Computed values

| Crystal | Case | Theory | Remark | Net spin on all the Si atoms [electrons] | Net spin on all the Zn atoms [electrons] |
|---|---|---|---|---|---|
| c-elemental silicon | substitutional Zn atom paired with a substitutional Zn atom, q = +1, S = 1/2, ~C_2h | PBEsol on HSE06 geometries | probably depends on the cell's size; sensitive to the k-mesh | 0.91 | 0.09 |